Computed values

Calculations on p-type conduction in AlScSe₃ (Ama2, no. 40) with HSE06+SOC yield a thermoelectric power (TEP) at 900 K with doping of 1e+18 per cubic centimetre of 606 μV K⁻¹, a thermoelectric power (TEP) at 900 K with doping of 1e+19 per cubic centimetre of 408 μV K⁻¹, a thermoelectric power (TEP) at 900 K with doping of 1e+20 per cubic centimetre of 217 μV K⁻¹ and a thermoelectric power (TEP) at 900 K with doping of 1e+21 per cubic centimetre of 82 μV K⁻¹.